rVV10 predicts that trigonal HfMoS3Te (P3m1, No. 156) has an average volume per atom of 22.2 Å3/atom.
PBEsol predicts that CaN6 (Fddd) (remark: without LO-TO splitting) has a highest phonon wavenumber at q = 0 (without LO–TO splitting) of 2175 cm-1.
r2SCAN predicts that monoclinic AlAu2 (C2/m, No. 12) has an average Au-site bond length (12 nearest neighbors) of 2.944 Å.
r2SCAN predicts that trigonal samarium oxysulfide (P-3m1, No. 164) has a total magnetic moment per atom of 2.00 Bohr magnetons per atom.
HSE06 gives rhombohedral Pb7S2SeTe4 (R3m, No. 160) a calculated minimum direct band gap of 0.926 eV.
r2SCAN predicts that hexagonal AgO2Pd (P63/mmc, No. 194) has a mean density of states in a window of roughly ±0.2 eV centred on EF of 0.753 states/eV per atom.
r2SCAN+rVV10 gives tetragonal CuNiPt2Zr8 (I4/mmm, No. 139) a ΔHf of -0.47 eV/atom.
PBEsol gives trigonal LaO6PtSb (P312, No. 149) (-1.6% (0001) biaxial strain) a low-frequency dielectric constant of 13.6.
r2SCAN gives hexagonal Cu5Pd (P-62m, No. 189) an average volume per atom of 12.1 Å3/atom.
PBEsol gives Ca2MgTeO6 (C2/m) a relative permittivity εr (electronic contribution, averaged over directions) of 3.768 and a long-wavelength refractive index n∞ averaged over polarisation directions of 1.941.
r2SCAN predicts that monoclinic Cu2Ga2STe3 (C2, No. 5) (remark: without LO-TO splitting) has a highest phonon wavenumber at q = 0 (without LO–TO splitting) of 301 cm-1.
PBEsol gives CdHgZn3Te5 (Imm2) a S-wave velocity of the polycrystalline material of 1.748 km s⁻¹ and a Debye temperature from elastic wave velocities of 186.8 K.